Computed values

Task: estimate the ωB97X-D3(BJ) result for the transition state of the gas-phase protolysis MnCp2 + HBr → MnCpBr + CpH (sextet path).
Answer: Mn-C distance (breaking bond) 2.33 Å, Mn-C Mayer bond order (breaking bond) 1.16, H-Br distance (breaking bond) 1.46 Å, H-Br Mayer bond order (breaking bond) 0.83, Mn-Br distance (forming bond) 2.89 Å and Mn-Br Mayer bond order (forming bond) 0.27